DFT results

Within r²SCAN+rVV10 with HSE06 band edges, Fm-3m LaS(100) on R-3m CaCN2(01-12) (remark: this method failed a lab check: a barrier's change between two metals on one substrate) is found to have an electron barrier of 1.22 eV and a hole barrier of 3.63 eV.